Q: What does r2SCAN give for Ge_Si-N_O in alpha-quartz silicon(IV) oxide (charge 0, C1 symmetry, local vibrational mode: the only one, an asymmetric Si-N-Ge stretch, in a phonon gap)?
A: The share of the mode's kinetic energy (on the defect's N) is 0.72, the share of the mode's kinetic energy (on a Si 1.72 Å from the defect's N) is 0.17, the share of the mode's kinetic energy (on a Ge 1.80 Å from the defect's N) is 0.03 and the angle of the motion from the c axis (for the defect's N) is 58 degrees.

Task: estimate the RPBE result for manganese substituted for aluminum at the (101)[010] symmetrical tilt grain boundary in theta-CuAl2 (one impurity atom per 0.92 nm²) (remark: not checked against measurements; a lower structure of the clean boundary exists).
Answer: segregation energy from a substitutional site in bulk CuAl2 (negative if bound) (most stable site) -0.12 eV

Task: estimate the r2SCAN result for the Σ41 (443)[1-10] symmetric tilt grain boundary in diamond-cubic Si (remark: from thin grains and few k-points, so it can be tenths of an eV off; the cell has a built-in field).
Answer: highest occupied level relative to the bulk valence band maximum -0.05 eV and lowest empty level relative to the bulk conduction band minimum -0.03 eV

Q: What does DD-PBE0 give for oxygen vacancy in amorphous indium–gallium–zinc oxide (In:Ga:Zn atomic ratio 1:3:6) (154-atom cell, configuration 6) (remark: a learned potential made the glass; not checked against measurements)?
A: The transition level below conduction band (+2/0, between each charge's most stable site) is 0.49 eV.

Q: What does HSE06-D3(BJ)//r2SCAN+rVV10 give for the reaction O-H* + SiMe3Cl → O-SiMe3* + HCl (SiMe3Cl = chlorotrimethylsilane) on a-HfO2 with a surface OH coverage of 6.7 per nm² (supercell area of 1.19 nm²) (remark: r2SCAN+rVV10 missed its lab check on barriers; a lower path may exist; one patch of a glass that a learned potential made)?
A: The activation barrier (from the adsorbed state) is 0.98 eV and the transition-state energy (relative to the separated reactants) is -0.05 eV.

Q: What does HSE06 (relaxed in HSE06) give for the F_O defect in a-In-Ga-Zn-O with a cation ratio of In:Ga:Zn = 4:1:1 (parent site O, CN = 4: Zn (2.02 Å), In (2.16, 2.16, 2.39 Å)) (remark: a learned potential made the glass; not checked against measurements; one site in one model)?
A: The reaction energy of filling the O vacancy (negative if favourable) (from ½F2, charge 0 when empty and +1 when filled, Fermi level at the conduction band minimum) is -4.76 eV and the reaction energy of filling the O vacancy (negative if favourable) (from ½F2, charge +2 when empty and +1 when filled, Fermi level at the conduction band minimum) is -4.42 eV.

Task: estimate the r2SCAN+SOC result for hexagonal HfCo3B2 [P6/mmm, hexagonal] (r2SCAN lattice parameters and atomic positions) (remark: the lattice has imaginary phonons at 295 K in one or more functionals).
Answer: ballistic conductance per area (across the (0001) plane) 0.934 ×10¹⁵ S/m², ballistic conductance per area (across the (10-10) plane) 0.377 ×10¹⁵ S/m², ballistic conductance per area (across the (11-20) plane) 0.377 ×10¹⁵ S/m² and ballistic conductance per area (across the (10-11) plane) 0.821 ×10¹⁵ S/m²

Q: What does LDA give for wurtzite Al0.83Sc0.17N with Lu on 16.7% of the cation sites (stress-free, one quasi-random Al32Sc8Lu8N48 cell, uniform polarization reversal through the layered hexagonal structure) (remark: not checked against measurements)?
A: The switching barrier is 84.4 meV per formula unit, the energy of the reversed state relative to the start, with the dopants left in place is -6.4 meV per formula unit and the spontaneous polarization (half the charge switched along c) is 109.1 μC/cm².

Task: estimate the CCSD(T)//ωB97X-D3(BJ) result for gaseous PtOF (name: fluorooxoplatinum) (remark: not checked against measurements; a ground state's spin is unsure).
Answer: vertical ionization energy 11.00 eV, vertical electron affinity 3.67 eV and adiabatic electron affinity 3.70 eV

Q: What does r2SCAN give for an interstitial Mo atom in a-SiOₓ (x = 1.5) (in charge state 0, mean value across supercells) (remark: not checked against measurements; the glass is a bond-switching model; an electronic state is unsure)?
A: The barrier to migrate 10 Å from its lowest site is 3.95 eV.

Q: What does r2SCAN give for Pb solute at the Σ9(221)[1-10] STGB in fcc Au (one impurity atom per 0.77 nm²) (remark: not checked against measurements)?
A: The free-surface segregation energy from a substitutional site in bulk Au (negative if bound) (solute at its most stable site on either fracture surface) is -1.49 eV.

Q: What does ωB97M-V//ωB97X-D3(BJ) give for gaseous SiMe2(nBu) (name: butyldimethylsilicon)?
A: The adiabatic electron affinity is 1.01 eV.